First-principles data

## AlYSr2S5 (Cmc21), 300 K
r²SCAN results
κ_L ∥ a (within one 100 nm grain): 3.3 W/mK
κ_L ∥ b (within one 100 nm grain): 0.85 W/mK
single-grain lattice thermal conductivity κ_l (c axis, 100 nm grain): 1.1 W/mK

## Li5ReN4 (Pmmn), at 600 K
r²SCAN results
κ_L ∥ a (within one 100 nm grain): 3.1 W/mK
κ_L ∥ b (within one 100 nm grain): 3.1 W/mK
single-grain lattice thermal conductivity κ_l (c axis, 100 nm grain): 2.9 W/mK

## MoYB4 (Pbam), 600 K
r²SCAN results
κ_L ∥ a (within one 100 nm grain): 10 W/mK
κ_L ∥ b (within one 100 nm grain): 8.5 W/mK
single-grain lattice thermal conductivity κ_l (c axis, 100 nm grain): 9.2 W/mK

## La2MnO6 (C2/c), at 300 K
r2SCAN+U results
κ_L ∥ a (within one 100 nm grain): 1.8 W/mK
κ_L ∥ b (within one 100 nm grain): 2.6 W/mK
single-grain lattice thermal conductivity κ_l (c axis, 100 nm grain): 2.9 W/mK

## RhBaF5 (P212121), 300 K
r²SCAN results
κ_L ∥ a (within one 100 nm grain): 1.2 W/mK
κ_L ∥ b (within one 100 nm grain): 1.2 W/mK
single-grain lattice thermal conductivity κ_l (c axis, 100 nm grain): 1.1 W/mK

## NaAlO2 (Pna21), at 600 K
r²SCAN results
κ_L ∥ a (within one 100 nm grain): 3.2 W/mK
κ_L ∥ b (within one 100 nm grain): 4.2 W/mK
single-grain lattice thermal conductivity κ_l (c axis, 100 nm grain): 3.4 W/mK

## TiPdTeO6 (P-31c), 600 K
r²SCAN results
κ_L ∥ a (within one 100 nm grain): 3.5 W/mK
κ_L ∥ b (within one 100 nm grain): 3.5 W/mK
single-grain lattice thermal conductivity κ_l (c axis, 100 nm grain): 2.8 W/mK

## KMgAs (P4/nmm), at 600 K
r2SCAN+rVV10 results
κ_L ∥ a (within one 100 nm grain): 2.4 W/mK
κ_L ∥ b (within one 100 nm grain): 2.4 W/mK
single-grain lattice thermal conductivity κ_l (c axis, 100 nm grain): 0.87 W/mK

## HoOF (R-3m), at 600 K
r²SCAN results
κ_L ∥ a (within one 100 nm grain): 3.1 W/mK
κ_L ∥ b (within one 100 nm grain): 3.1 W/mK
single-grain lattice thermal conductivity κ_l (c axis, 100 nm grain): 2.2 W/mK

## AlBa3S4Cl (Pnma), 300 K
r2SCAN+rVV10 results
κ_L ∥ a (within one 100 nm grain): 0.65 W/mK
κ_L ∥ b (within one 100 nm grain): 0.78 W/mK
single-grain lattice thermal conductivity κ_l (c axis, 100 nm grain): 0.66 W/mK

## ZnBa2P2 (Ibam), 600 K
r2SCAN+rVV10 results
κ_L ∥ a (within one 100 nm grain): 0.89 W/mK
κ_L ∥ b (within one 100 nm grain): 0.68 W/mK
single-grain lattice thermal conductivity κ_l (c axis, 100 nm grain): 1.1 W/mK

## SrB2S4 (Cccm), at 300 K
r²SCAN results
κ_L ∥ a (within one 100 nm grain): 14 W/mK
κ_L ∥ b (within one 100 nm grain): 2.7 W/mK
single-grain lattice thermal conductivity κ_l (c axis, 100 nm grain): 2.3 W/mK

## NiInGaF6 (P312), at 300 K
r2SCAN+U results
κ_L ∥ a (within one 100 nm grain): 1.6 W/mK
κ_L ∥ b (within one 100 nm grain): 1.6 W/mK
single-grain lattice thermal conductivity κ_l (c axis, 100 nm grain): 0.41 W/mK

## ilmenite-type manganese metagermanate (R-3), 300 K
r2SCAN+U results
κ_L ∥ a (within one 100 nm grain): 7.2 W/mK
κ_L ∥ b (within one 100 nm grain): 7.2 W/mK
single-grain lattice thermal conductivity κ_l (c axis, 100 nm grain): 4.9 W/mK

## YScO2Te (P21/m), at 300 K
r²SCAN results
κ_L ∥ a (within one 100 nm grain): 2.7 W/mK
κ_L ∥ b (within one 100 nm grain): 6.4 W/mK
single-grain lattice thermal conductivity κ_l (c axis, 100 nm grain): 4.0 W/mK

## Ti2S (Pnnm), 600 K
r²SCAN results
remark: metallic, and in good metals electrons carry most of the heat; by PBEsol, their part is 8.7 W/(m K) at 300 K; the lattice part leaves out scattering by electrons, so may be too high
κ_L ∥ a (within one 100 nm grain): 3.3 W/mK
κ_L ∥ b (within one 100 nm grain): 3.2 W/mK
single-grain lattice thermal conductivity κ_l (c axis, 100 nm grain): 6.9 W/mK

## Ga2GeS (I-42d), at 300 K
r²SCAN results
κ_L ∥ a (within one 100 nm grain): 4.7 W/mK
κ_L ∥ b (within one 100 nm grain): 4.7 W/mK
single-grain lattice thermal conductivity κ_l (c axis, 100 nm grain): 4.5 W/mK

## Mn3Mg8O11 (R-3m), 300 K
r2SCAN+U results
κ_L ∥ a (within one 100 nm grain): 12 W/mK
κ_L ∥ b (within one 100 nm grain): 12 W/mK
single-grain lattice thermal conductivity κ_l (c axis, 100 nm grain): 4.4 W/mK

## BiSiSe3 (R-3), 300 K
r2SCAN+rVV10 results
κ_L ∥ a (within one 100 nm grain): 2.2 W/mK
κ_L ∥ b (within one 100 nm grain): 2.2 W/mK
single-grain lattice thermal conductivity κ_l (c axis, 100 nm grain): 0.50 W/mK

## Sr2P2S6 (P21/c), 600 K
r²SCAN results
κ_L ∥ a (within one 100 nm grain): 0.70 W/mK
κ_L ∥ b (within one 100 nm grain): 0.72 W/mK
single-grain lattice thermal conductivity κ_l (c axis, 100 nm grain): 0.86 W/mK

## CoBiSeO6 (P-31c), 600 K
r2SCAN+U results
κ_L ∥ a (within one 100 nm grain): 3.9 W/mK
κ_L ∥ b (within one 100 nm grain): 3.9 W/mK
single-grain lattice thermal conductivity κ_l (c axis, 100 nm grain): 2.5 W/mK

## BeGeSb2 (I-42d), 300 K
r2SCAN+rVV10 results
κ_L ∥ a (within one 100 nm grain): 10 W/mK
κ_L ∥ b (within one 100 nm grain): 10 W/mK
single-grain lattice thermal conductivity κ_l (c axis, 100 nm grain): 8.9 W/mK

## CrCoS2 (P-4m2), 600 K
r2SCAN+rVV10 results
remark: metallic, and in good metals electrons carry most of the heat; the lattice part leaves out scattering by electrons, so may be too high
κ_L ∥ a (within one 100 nm grain): 8.9 W/mK
κ_L ∥ b (within one 100 nm grain): 8.9 W/mK
single-grain lattice thermal conductivity κ_l (c axis, 100 nm grain): 0.84 W/mK

## GdLa7O12 (I212121), 600 K
r²SCAN results
κ_L ∥ a (within one 100 nm grain): 2.3 W/mK
κ_L ∥ b (within one 100 nm grain): 2.3 W/mK
single-grain lattice thermal conductivity κ_l (c axis, 100 nm grain): 2.2 W/mK